Computed values

crystal, space group, system, functional, density of states within about 0.4 eV of the Fermi level [states/eV per atom]
Hf₅IrGa₂, "Fmmm, no. 69", -, HISS, 0.743
W₃VS₆Se₂, "Imm2, no. 44", "As replacing S (As_S) (next to 3 W), sublattice concentration 1/12", HSE12s, 0.317